Computed values

DFT-HSE06 run on TiVO3 (R-3), temperature: 600 (remark: without scattering by spins) finished: lattice thermal conductivity along the most conductive direction at 600 K from the Boltzmann transport equation with HSE06 = 6.89 W m-1 K-1, mean phonon thermal conductivity κph at 600 K for isotopically pure material (Boltzmann transport, HSE06) = 6.49 W m-1 K-1, a-axis lattice thermal conductivity at 600 K (BTE, HSE06) = 6.28 W m-1 K-1, b-axis lattice thermal conductivity at 600 K (HSE06, phonon BTE) = 6.28 W m-1 K-1, HSE06 lattice thermal conductivity κ_lat in the c direction at 600 K from the phonon Boltzmann equation = 6.89 W m-1 K-1
r2SCAN+rVV10 run on SiS2F12 (10-11) surface (R-3m) (remark: perhaps lowered by a distortion) finished: specific surface energy = 0.11 J m-2
DFT-r2SCAN run on Ca7LuPd8 (221) surface (Pm-3m) finished: specific surface energy = 0.92 J m-2
r2SCAN, for the best-conducting or the mean polarisation run on MnP-type platinum monogermanide (Pnma) (remark: above a zero of ε1 at 1.42 eV that is too damped to count) finished: ħω_p of the lowest plasmon (most conductive polarisation or polarisation average) = 19.13 eV
DFT-r2SCAN run on ScInO3 (R-3) finished: phononic thermal conductivity κph parallel to the crystallographic a axis at 300 K from the BTE at the r2SCAN level = 11.56 W m-1 K-1, b-axis lattice thermal conductivity at 300 K from the Boltzmann transport equation with r2SCAN = 11.56 W m-1 K-1, c-axis phonon thermal conductivity κph at T = 300 K (Boltzmann transport equation, r²SCAN meta-GGA) = 11.16 W m-1 K-1, MFP below which phonons contribute 50% of κ_lat at 300 K (r²SCAN, BTE) = 94.3 nm, average lattice thermal conductivity κL at 300 K without isotope scattering (Boltzmann transport equation, r2SCAN) = 11.44 W m-1 K-1, Γ_4ph/Γ_total of heat-carrying phonons at 300 K (r2SCAN, BTE) = 3.3 %
DFT-r2SCAN run on TiNb2O3 (P4/mmm) finished: net magnetization = 0.00 μ_B/atom
Boltzmann equation in r2SCAN+U run on Ag4NiCo2MnO8 (P2/m), temperature: 300 finished: average frequency-normalised phonon broadening at 300 K from r2SCAN+U Boltzmann transport calculations = 0.65 %, coherence fraction κC/κL at 300 K (r2SCAN+U, BTE) = 1.24 %
DFT-HSE06 run on Si4N5 (C2/m) finished: theoretical VBM–CBM gap = 4.14 eV
DFT-r2SCAN run on V3N (130) surface (C2221) finished: specific surface energy = 3.00 J m-2
DFT-r2SCAN run on ordered Sr0.5Ca0.5NbO3 (Pmn21) finished: modulus of rigidity (G) = 79 GPa, Young's modulus = 207 GPa
r2SCAN+rVV10 run on chalcopyrite cadmium tin arsenide (101) surface finished: specific surface energy = 0.79 J m-2
r2SCAN+rVV10 run on Pd2PtP4S2 (100) surface (P21/c) finished: E_vac − E_VBM = 5.84 eV
r2SCAN+rVV10 run on ZnGe2Se (R3m) finished: ρ_calc = 5.29 g/cm^3, energy relative to the most stable decomposition products = 124 meV/atom, cohesive energy of the solid = 3.42 eV atom⁻¹
r2SCAN+rVV10 run on Ba3PdO4 (Immm) finished: ρ_calc = 6.71 g/cm^3, energy relative to the most stable decomposition products = -10 meV/atom, cohesive energy of the solid = 5.23 eV atom⁻¹
r2SCAN+rVV10 run on BiPd3Te2 (P63/mmc) finished: ρ_calc = 9.96 g/cm^3, energy relative to the most stable decomposition products = 12 meV/atom, cohesive energy of the solid = 3.82 eV atom⁻¹, electronic DOS g(EF) = 0.45 per eV per atom
DFT-HSE06 run on Li7NbO6 (R3) finished: a-axis lattice thermal conductivity at 300 K (BTE, HSE06) = 3.05 W m-1 K-1, b-axis lattice thermal conductivity at 300 K (HSE06, phonon BTE) = 3.05 W m-1 K-1, HSE06 lattice thermal conductivity κ_lat in the c direction at 300 K from the phonon Boltzmann equation = 4.22 W m-1 K-1, Λ at κ_cum/κL = 0.5 (HSE06 phonon BTE, 300 K) = 16.9 nm, mean phonon thermal conductivity κph at 300 K for isotopically pure material (Boltzmann transport, HSE06) = 3.45 W m-1 K-1, fraction of the scattering of heat-carrying phonons arising from four-phonon (4ph) processes in an HSE06 Boltzmann transport calculation at 300 K = 9.5 %
DFT-r2SCAN run on Pt6Si5 (102) surface (P21/m) finished: vacuum work function = 4.95 eV
DFT-r2SCAN run on phe-beryllium phosphorus nitride, temperature: 300, grain: 20 finished: κL along the highest-κ direction at 300 K (r2SCAN, BTE) = 122.61 W m-1 K-1, average lattice thermal conductivity κL at 300 K without isotope scattering (Boltzmann transport equation, r2SCAN) = 93.12 W m-1 K-1, Γ_4ph/Γ_total of heat-carrying phonons at 300 K (r2SCAN, BTE) = 1.4 %, MFP below which phonons contribute 50% of κ_lat at 300 K (r²SCAN, BTE) = 436.8 nm, phononic thermal conductivity κph parallel to the crystallographic a axis at 300 K from the BTE at the r2SCAN level = 78.21 W m-1 K-1, b-axis lattice thermal conductivity at 300 K from the Boltzmann transport equation with r2SCAN = 78.21 W m-1 K-1
DFT-r2SCAN run on PrScO3 (Pnma) finished: enthalpy of formation = -3.77 eV atom⁻¹
vdW-DF3-opt2 run on MgBeC (R3m) finished: enthalpy of formation = 0.06 eV atom⁻¹
DFT-r2SCAN run on HgV2O6 (mercury(II) metavanadate) (C2/m) finished: modulus of rigidity (G) = 22 GPa, Young's modulus = 51 GPa
r2SCAN+U run on Bi2MnO4 (Imm2) finished: ρ_calc = 8.48 g/cm^3, energy relative to the most stable decomposition products = 183 meV/atom
DFT-HSE06 run on NbSbO5 (C2/m) finished: lattice thermal conductivity along the most conductive direction at 300 K from the Boltzmann transport equation with HSE06 = 26.58 W m-1 K-1
DFT-HSE06 run on Li2TiS3 (R-3) finished: enthalpy of formation = -1.49 eV atom⁻¹